Crystal & Space group & Case & Theory & Remark & net spin moment [μB per atom] \\
\hline
Fe3Ga2 & R-3m & - & PBEsol & - & 1.2 \\
BaCaRu3O10 & Cm & - & PBEsol & - & 0.0 \\
KOsOCl4 & C2/m & sheet, 2 layers & vdW-DF2 & doubtful & 0.0 \\
Co3Pt2Al & - & (110) film, about 8 Å thick ({110} on the underlying tetragonal axes) & PBEsol & - & 0.8 \\